Calculated properties

PBEsol run on ordered LiCl₀.₇₅Br₀.₂₅ [Pm3̄m], Mg_Li defect (next to 6 Cl), 1 in every 32 substituted finished: total magnetic moment per cell = 0.997 Bohr magnetons, maximum site-projected spin moment = 0.192 Bohr magnetons, median optical excitation energy = 9.091 eV
r2SCAN run on karrooite (Ti₂MgO₅), Cd_Ti defect, 1 in every 12 substituted finished: total magnetic moment per cell = 2 Bohr magnetons, maximum site-projected spin moment = 0.506 Bohr magnetons